Computed values

amorphous SiO2 with a surface OH density of 4.1 nm⁻², N atom (in C3H10N, which has no bond to the surface; bonded to H and 3 C; donating an H bond to O) of reacted NMe3 (turned into C3H10N (with H from the slab, with no bond to the surface)), coverage 0.69 × 10¹⁴ cm⁻²; HSE06 ΔSCF on r2SCAN+rVV10 geometries (remark: not checked against measurements; one small patch, and a learned potential made the glass; the surface is metastable, as it has a lower form; other products may be lower); core-level N 1s binding-energy shift (relative to N bonded to 3 C in gaseous NMe3) 2.73 eV